Q: What does HSE06 ΔSCF on r²SCAN+rVV10 geometries give for an F atom (bonded to Si of the surface; 0.6 Å below the adsorbate-free surface's top heavy atom) of reacted F2 (split into 2 × F (on Si)) on SiO₂ (amorphous, dried, strained and exposed Si, free OH: 1.4/nm²) (coverage 0.69 per nm²) (remark: not checked against measurements; one small patch, and a learned potential made the glass; the surface is metastable, as it has a lower form; other products may be lower)?
A: The chemical shift ΔEb of the fluorine 1s binding energy relative to fluorine bonded to fluorine in F₂ vapour is -3.95 eV.